At the PBE+D3(BJ) level, HfPtSe₄ [P2/m, No. 10] ((100)-plane biaxial strain: +3%) shows a maximum first-shell bond length around hafnium of 2.696 Å and a strain perpendicular to the (100) plane of -3.043 %.
At the DFT-r2SCAN level, HfW2CN2 [P3m1] (at 12 GPa) (remark: doubtful) shows a maximum first-shell bond length around hafnium of 2.212 Å.
At the DFT-PBE level, Fe₂HfSi₂ [Pbcm, No. 57] ((100)-plane biaxial strain: -3%) shows a maximum first-shell bond length around hafnium of 3.243 Å and a strain perpendicular to the (100) plane of 2.013 %.
At the DFT-PBEsol level, HfTi3O8 [Pm] (-2% biaxial strain in the (001) plane) shows a maximum first-shell bond length around hafnium of 2.121 Å and a strain perpendicular to the (001) plane of 2.448 %.
At the DFT-PBEsol level, HfTiN [Pmn21] (+2.4% biaxial strain in the (010) plane) shows a maximum first-shell bond length around hafnium of 2.223 Å and a strain perpendicular to the (010) plane of -2.793 %.
According to PBE+D3(BJ), HfSSe [C2/m, No. 12] (at a pressure of 1.5 GPa) has a maximum first-shell bond length around hafnium of 2.651 Å and a dilatation ΔV/V of -3.860 %.
At the DFT-PBE level, HfPdSi [Pnma, No. 62] shows a maximum first-shell bond length around hafnium of 3.468 Å.
According to DFT-PBEsol, MgHf₂O₅ [Cmcm, No. 63] ((010)-plane biaxial strain: -1%) has a maximum first-shell bond length around hafnium of 2.226 Å and a strain perpendicular to the (010) plane of 0.808 %.
At the DFT-r2SCAN level, HfTiNb₂N₄ [P2/m, No. 10] ((001)-plane biaxial strain: +0.75%) shows a maximum first-shell bond length around hafnium of 2.193 Å and a strain perpendicular to the (001) plane of -0.752 %.
According to DFT-PBEsol, HfVO₄ [Cmmm, No. 65] has a maximum first-shell bond length around hafnium of 2.081 Å.
According to DFT-PBE, HfZr3O8 [Amm2] (-0.75% biaxial strain in the (001) plane) has a maximum first-shell bond length around hafnium of 2.060 Å and a strain perpendicular to the (001) plane of 0.331 %.
At the DFT-PBEsol level, Hf₂TiSnO₈ [Immm, No. 71] (-0.75% [010] uniaxial strain) shows a maximum first-shell bond length around hafnium of 2.081 Å and an average transverse strain of 0.128 %.
According to DFT-PBE, HfWO₄ [Pmn2₁, No. 31] ((001)-plane biaxial strain: +1.2%) has a maximum first-shell bond length around hafnium of 2.136 Å and a strain perpendicular to the (001) plane of -1.584 %.
According to DFT-PBEsol, HfPtSi [Pnma, No. 62] has a maximum first-shell bond length around hafnium of 3.440 Å.
According to DFT-PBEsol, HfO₂ [Pca2₁, No. 29] ((001)-plane biaxial strain: +1.2%) has a maximum first-shell bond length around hafnium of 2.249 Å and a strain perpendicular to the (001) plane of -0.746 %.
At the DFT-PBE level, W4Hf3Si5 [Cm] (+1.5% biaxial strain in the (001) plane) shows a maximum first-shell bond length around hafnium of 3.627 Å and a strain perpendicular to the (001) plane of -1.178 %.